## bridgmanite (MgSiO3), (001) face, 9.5 Å film
LDA results
avg. NN distance rNN: 1.802 Å
distance between the top and bottom atomic planes of the slab: 8.818 Å
minimum distance between any two atoms: 1.655 Å

## (010)-oriented monoclinic InTe surface [No. 12], 8.8 Å film
GGA-PBEsol results
avg. NN distance rNN: 2.837 Å
distance between the top and bottom atomic planes of the slab: 9.838 Å
minimum distance between any two atoms: 2.814 Å

## (001)-oriented MgO surface, 4.3 Å film
GGA-PBE results
avg. NN distance rNN: 2.127 Å
distance between the top and bottom atomic planes of the slab: 2.187 Å
minimum distance between any two atoms: 2.127 Å

## monoclinic ZnPS3 [No. 12], atomically thin sheet, 1 layer
r2SCAN+D3(BJ) results
avg. NN distance rNN: 2.128 Å
vertical height h between the lowest and highest atoms: 3.197 Å
lattice parameter a: 5.937 Å

## wurtzite AlP [P63mc], (10-10) surface, 10.1 Å film
GGA-PBE results
avg. NN distance rNN: 2.335 Å
distance between the top and bottom atomic planes of the slab: 8.260 Å
minimum distance between any two atoms: 2.264 Å

## Zn2SiO4 [I-42d], (110) surface, 9.9 Å film
GGA-PBEsol results
avg. NN distance rNN: 1.708 Å
distance between the top and bottom atomic planes of the slab: 9.514 Å
minimum distance between any two atoms: 1.594 Å

## (001)-oriented triclinic RuP4 surface, 11.6 Å film
LDA results
avg. NN distance rNN: 2.203 Å
distance between the top and bottom atomic planes of the slab: 10.66 Å
minimum distance between any two atoms: 2.174 Å

## rhombohedral ordered InSe0.5S0.5 [No. 160], atomically thin sheet, 4 layers
PBE+D3(BJ) results
avg. NN distance rNN: 2.593 Å
vertical height h between the lowest and highest atoms: 29.77 Å
mean interlayer d-spacing: 8.166 Å

## (110)-oriented B2 RuAl surface [No. 221], 10.5 Å film
GGA-PBEsol results
avg. NN distance rNN: 2.568 Å
distance between the top and bottom atomic planes of the slab: 8.410 Å
minimum distance between any two atoms: 2.560 Å

## (010)-oriented monoclinic SrGa2Al2 surface [No. 12], 4.4 Å film
GGA-PBEsol results
avg. NN distance rNN: 2.777 Å
distance between the top and bottom atomic planes of the slab: 2.458 Å
minimum distance between any two atoms: 2.624 Å

## monoclinic Pb4SSe2Te [No. 8], atomically thin sheet, 1 layer
rev-vdW-DF2 results
avg. NN distance rNN: 2.831 Å
vertical height h between the lowest and highest atoms: 3.178 Å
lattice parameter a: 4.402 Å
unit cell dimension b: 8.841 Å

## (11-20)-oriented trigonal Sr2CaF6 surface [No. 164], 5.9 Å film
LDA results
avg. NN distance rNN: 2.318 Å
distance between the top and bottom atomic planes of the slab: 3.957 Å
minimum distance between any two atoms: 2.213 Å

## SnGeSTe [Cm], (010) surface, 8.4 Å film
GGA-PBE results
avg. NN distance rNN: 2.619 Å
distance between the top and bottom atomic planes of the slab: 6.580 Å
minimum distance between any two atoms: 2.421 Å

## LaIr2As2 [P4/nmm], (110) surface, 4.3 Å film
GGA-PBE results
avg. NN distance rNN: 2.497 Å
distance between the top and bottom atomic planes of the slab: 2.555 Å
minimum distance between any two atoms: 2.424 Å

## (001)-oriented baddeleyite-type TiO2 surface [No. 14], 7.5 Å film
GGA-PBE results
avg. NN distance rNN: 1.833 Å
distance between the top and bottom atomic planes of the slab: 6.860 Å
minimum distance between any two atoms: 1.779 Å

## (010)-oriented monoclinic Pd7Se2 surface [No. 14], 5.3 Å film
GGA-PBEsol results
avg. NN distance rNN: 2.417 Å
distance between the top and bottom atomic planes of the slab: 5.152 Å
minimum distance between any two atoms: 2.346 Å

## (11-20)-oriented hexagonal PtAg surface [No. 187], 7.0 Å film
GGA-PBE results
avg. NN distance rNN: 2.703 Å
distance between the top and bottom atomic planes of the slab: 5.788 Å
minimum distance between any two atoms: 2.579 Å

## (11-20)-oriented rhombohedral MnVN2 surface [No. 166], 7.2 Å film
GGA-PBE results
avg. NN distance rNN: 1.956 Å
distance between the top and bottom atomic planes of the slab: 5.816 Å
minimum distance between any two atoms: 1.888 Å

## (110)-oriented tetragonal InSn surface [No. 123], 4.7 Å film
GGA-PBE results
avg. NN distance rNN: 3.295 Å
distance between the top and bottom atomic planes of the slab: 2.875 Å
minimum distance between any two atoms: 3.014 Å

## (100)-oriented tetragonal Pt2Si surface, 7.9 Å film
GGA-PBE results
avg. NN distance rNN: 2.455 Å
distance between the top and bottom atomic planes of the slab: 6.006 Å
minimum distance between any two atoms: 2.431 Å

## (111)-oriented body-centered cubic K surface, 10.6 Å film
GGA-PBE results
avg. NN distance rNN: 4.469 Å
distance between the top and bottom atomic planes of the slab: 9.076 Å
minimum distance between any two atoms: 4.417 Å

## (110)-oriented Heusler FeCo2Ge surface [No. 225], 6.0 Å film
GGA-PBEsol results
avg. NN distance rNN: 2.392 Å
distance between the top and bottom atomic planes of the slab: 4.225 Å
minimum distance between any two atoms: 2.345 Å

## (110)-oriented cubic Cs2ScInF6 surface [No. 225], 13.4 Å film
GGA-PBE results
avg. NN distance rNN: 2.274 Å
distance between the top and bottom atomic planes of the slab: 12.13 Å
minimum distance between any two atoms: 1.973 Å

## Ga3PAs2 [Imm2], (010) surface, 18.0 Å film
GGA-PBE results
avg. NN distance rNN: 2.416 Å
distance between the top and bottom atomic planes of the slab: 16.49 Å
minimum distance between any two atoms: 2.357 Å

## (110)-oriented L21 MnNi2Sb surface, 4.2 Å film
LDA results
avg. NN distance rNN: 2.443 Å
distance between the top and bottom atomic planes of the slab: 2.614 Å
minimum distance between any two atoms: 2.409 Å

## SnGeS2 [P21/m], sheet, 2 layers
rev-vdW-DF2 results
avg. NN distance rNN: 2.511 Å
vertical height h between the lowest and highest atoms: 19.27 Å
mean interlayer d-spacing: 10.98 Å

## (100)-oriented tetragonal GdPd2P2 surface [No. 139], 8.2 Å film
GGA-PBE results
avg. NN distance rNN: 2.451 Å
distance between the top and bottom atomic planes of the slab: 6.380 Å
minimum distance between any two atoms: 2.172 Å

## monoclinic NbWS4 [No. 8], atomically thin sheet, 1 layer
rev-vdW-DF2 results
avg. NN distance rNN: 2.427 Å
vertical height h between the lowest and highest atoms: 3.149 Å
lattice parameter a: 3.256 Å
unit cell dimension b: 5.651 Å

## MgPbSSe [R3m], (11-20) surface, 4.0 Å film
GGA-PBE results
avg. NN distance rNN: 2.543 Å
distance between the top and bottom atomic planes of the slab: 2.142 Å
minimum distance between any two atoms: 2.445 Å

## (0001)-oriented hexagonal Ni3Sn surface [No. 194], 4.3 Å film
GGA-PBE results
avg. NN distance rNN: 2.506 Å
distance between the top and bottom atomic planes of the slab: 2.641 Å
minimum distance between any two atoms: 2.447 Å

## (001)-oriented orthorhombic WMo2 surface [No. 69], 20.0 Å film
GGA-PBEsol results
avg. NN distance rNN: 2.684 Å
distance between the top and bottom atomic planes of the slab: 17.59 Å
minimum distance between any two atoms: 2.648 Å

## InP, thin (110)-oriented layer, about 8 Å thick, with As for the outermost P
GGA-PBEsol results
avg. NN distance rNN: 2.540 Å
vertical height h between the lowest and highest atoms: 7.024 Å
substituent–host NN distance in the slab: 2.590 Å